First-principles data

an isolated pair of neutral K and Fe atoms, lowest electronic state found, spin-unrestricted by scalar-relativistic r²SCAN → difference between the numbers of majority- and minority-spin electrons at 0.5 Å 1, difference between the numbers of majority- and minority-spin electrons at 0.6 Å 1, difference between the numbers of majority- and minority-spin electrons at 0.7 Å 1, difference between the numbers of majority- and minority-spin electrons at 0.8 Å 1, difference between the numbers of majority- and minority-spin electrons at 0.9 Å 1, difference between the numbers of majority- and minority-spin electrons at 1 Å 1
slab model of the orthorhombic Pca21 HfO2 (111) surface (free-standing, 6 cation layers), polar axis [001], no adsorbates by one-shot HSE06 on r²SCAN+rVV10 orbitals and geometries (remark: not checked against measurements) → parent bulk phase energy with the monoclinic (P21/c) bulk set to zero 71.9 meV per cation